NaH2N (space group P-421m), -1% biaxial strain in the (001) plane by PBEsol+D3(BJ) => lowest optical phonon at the zone centre (negative if imaginary) 160.9 cm⁻¹
Hg3ZnSe4 (space group R3m) by CAM-B3LYP => theoretical smallest direct gap 2.503 eV